| formula | case | theory | remark | E_surf (mean of both faces, relative to the crystal and free H2O at 0 K) [J/m²] | E − E_ref (ref.: bulk monoclinic P21/c with isolated H2O at 0 K) [meV per cation] |
|---|---|---|---|---|---|
| Pca2_1 Hf0.5Zr0.5O2 (011) slab in vacuum (4 cation layers) | P ∥ c, alternating Hf/Zr planes, 3 H2O(ads) per face and 1 H⁺ moved (P+ face → P− face) per 37 Å² | LDA on r2SCAN+rVV10 geometries | not checked against measurements | -0.54 | -273.0 |